{"formula": "monoclinic hafnium dioxide", "case": "pair made of the oxygen self-interstitial and titanium substituting for hafnium, charge +1, spin 1/2, about C1 symmetry, nucleus: O with 3 Hf at 2.06 to 2.12 Å and 1 O at 2.22 Å, 2.22 Å from the atom with the most spin", "xc": "r²SCAN on HSE06 geometries", "remark": "in a test radical the isotropic part was over 25% off the all-electron value", "isotropic ¹⁷O hyperfine constant A_iso [MHz]": -34.9, "anisotropic ¹⁷O hyperfine coupling constant b (A∥ = a + 2b) [MHz]": -29.4}
{"formula": "α-Al2O3", "sg": "R-3c", "case": "Ga on Al's site next to Y on Al's site, charge -1, spin 1/2, about C1 symmetry, nucleus: O with 2 Al at 1.74 to 1.83 Å, 1 Ga at 2.04 Å and 1 Y at 2.20 Å, 2.04 Å from the atom with the most spin", "xc": "r²SCAN on HSE06 geometries", "remark": "this charge is never the stable one; in a test radical the isotropic part was over 25% off the all-electron value", "isotropic ¹⁷O hyperfine constant A_iso [MHz]": -173, "anisotropic ¹⁷O hyperfine coupling constant b (A∥ = a + 2b) [MHz]": -19.6}
{"formula": "monoclinic zirconium oxide", "sg": "P2_1/c, No. 14", "case": "pair made of tantalum substituting for zirconium and nitrogen substituting for oxygen, charge +1, spin 1/2, on the O site with 3 Zr at a mean 2.09 Å, about C1 symmetry, nucleus: O with 1 Ta at 2.20 Å and 3 Zr at 2.20 to 2.30 Å, 2.84 Å from the atom with the most spin", "xc": "PBEsol on HSE06 geometries", "remark": "this charge is never the stable one", "isotropic ¹⁷O hyperfine constant A_iso [MHz]": -6.46, "anisotropic ¹⁷O hyperfine coupling constant b (A∥ = a + 2b) [MHz]": -4.36, "CQ(¹⁷O) [MHz]": -1.70, "local spin population from Voronoi analysis [electrons]": 0.027}